crystal; functional; closest Rh separation at the energetically most favourable adsorption site [Å]; height h at the preferred adsorption site, above the top atom of the clean surface [Å]; Bader charge at the lowest-energy site [e]; magnitude of the adatom's Hirshfeld magnetic moment (spin only) at the lowest-energy site [μ_B]; energy in the hcp hollow less that in the fcc hollow [eV]
a single Sb adatom on Rh(111); PBEsol; 2.56; 2.05; 0.47; 0.00; -0.008